| crystal | symmetry | functional | film's extinction coefficient k at 365 nm | film's refractive index n at 365 nm |
|---|---|---|---|---|
| tetragonal dinickel boride | I4/mcm | r2SCAN, with independent particles | 2.49 | 1.95 |